Computed values

| Compound | System | Functional | Remark | Initial-state O 1s binding-energy shift (relative to its element's mean in the defect-free film) [eV] | Initial-state O 1s binding-energy shift (relative to the same atom without the defect) [eV] |
|---|---|---|---|---|---|
| low-density amorphous InGaZnO4 (4.75 g/cm³) | O atom (bonded to 2 In, 1 Ga and 1 Zn; 3.60 Å from the defect) at interstitial H (charge +1; as a hydroxyl; nearest metals Zn at 2.5 Å, Ga at 2.6 Å, Zn at 2.6 Å, In at 2.6 Å and In at 2.8 Å) | r2SCAN | not checked against measurements; a learned potential made the glass; without the cell's charged background, about 0.2 eV higher per unit of positive charge; with the core hole its sign may differ | 0.31 | 0.35 |